DFT results

Task: estimate the r2SCAN with spin–orbit coupling result for C4H10K2O12P4Zn2 in P-1.
Answer: Eg (r2SCAN+SOC) 5.61 eV

Q: What does r2SCAN with spin–orbit coupling give for Rb2SrCuCl5 in Cmc21?
A: The Eg (r2SCAN+SOC) is 2.57 eV.

Task: estimate the r2SCAN with spin–orbit coupling result for BaCdO4Sr2 in Cmcm.
Answer: Eg (r2SCAN+SOC) 2.69 eV

Q: What does r2SCAN with spin–orbit coupling give for AuNpO6Rb2 in I4/mmm?
A: The Eg (r2SCAN+SOC) is 0.64 eV.

Task: estimate the r2SCAN with spin–orbit coupling result for ordered AuBSe0.5S1.5 in C2.
Answer: Eg (r2SCAN+SOC) 1.55 eV

Q: What does r2SCAN with spin–orbit coupling give for CdO3S in P21/c?
A: The Eg (r2SCAN+SOC) is 3.93 eV.

Q: What does r2SCAN with spin–orbit coupling give for ordered NaInTe1.5Se0.5 in C2?
A: The Eg (r2SCAN+SOC) is 1.68 eV.

Task: estimate the r2SCAN with spin–orbit coupling result for HgMgO4Pt in Imma.
Answer: Eg (r2SCAN+SOC) 1.20 eV

Q: What does r2SCAN with spin–orbit coupling give for C14H20O3S in C2?
A: The Eg (r2SCAN+SOC) is 4.07 eV.

Q: What does r2SCAN with spin–orbit coupling give for FrRb5Zn2O5 in Cm?
A: The Eg (r2SCAN+SOC) is 1.93 eV.

Q: What does r2SCAN with spin–orbit coupling give for Br6CsLiTe in P312?
A: The Eg (r2SCAN+SOC) is 2.50 eV.

Q: What does r2SCAN with spin–orbit coupling give for AlCuTe2 in I-42d?
A: The Eg (r2SCAN+SOC) is 1.57 eV.
Experimentally, AlCuTe2 (I-42d) has a band gap of 2.06 eV (chalcopyrite, 300 K).